First-principles data

free-standing rutile (P42/mnm) TiO<sub>2</sub>(110) slab with 6 cation layers, 2×1 cell, bare, doped with 1 N for O and 1 F for O per 38 Å² cell, dopants in the second cation layer | one-shot HSE06 on r2SCAN+rVV10 orbitals and geometries (remark: not checked against measurements; one-shot gaps come out too wide in this compound; the k-mesh can miss a band edge) | EA (surface nearest the dopants) 4.35 eV | E<sub>EA</sub> at the face opposite the dopant side 4.35 eV | calculated VBM–CBM gap (counting any surface states) 3.8 eV